crystal & symmetry & case & method & remark & result \\
\hline
MoSi$_{2}$ & No. 139 & free-standing 1.81 nm thick (110) film, 8 layers of atoms, upper face decorated with ordered hydrogen adatoms (5.6 nm⁻²), J ∥ [1$\bar{1}$$\bar{1}$], T = 300 K, decomposed by projected weight in spheres around the atoms & r2SCAN & - & share of the ballistic conductance (layer 6 from the top, Mo/Si) 4.3 %; share of the ballistic conductance (layer 7 from the top, Mo/Si) 5.0 %; share of the ballistic conductance (layer 8 from the top, Mo/Si) 34.3 % \\
am-InGaZnO$_{4}$ & - & O atom (bonded to 1 In and 2 Ga; 3.28 Å from the defect) at an O vacancy (charge 0; the missing O was bonded to 3 In and 1 Zn; nearest metals In at 1.7 Å, Zn at 1.7 Å, In at 2.3 Å, In at 2.6 Å and Ga at 3.6 Å) & LAK on r²SCAN geometries & such values missed their lab check; a learned potential made the glass & quadrupole coupling C_Q of ¹⁷O 5.17 MHz \\